Within r2SCAN, Cu₂CdGeSe₂S₂ (space group C2) (T = 300 K) is found to have a median phonon mean free path for heat conduction of 140 nm, a median group velocity of heat-carrying phonons of 2.3 km/s and a τ_median of heat-conducting phonons of 53 ps.

Within r2SCAN, La₂SiO₄Te (space group Pbcm) is found to have an average vibrational frequency of the lanthanum atoms of 122 cm⁻¹, an average vibrational frequency of the silicon atoms of 570 cm⁻¹, an average vibrational frequency of the oxygen atoms of 451 cm⁻¹ and an average vibrational frequency of the tellurium atoms of 101 cm⁻¹.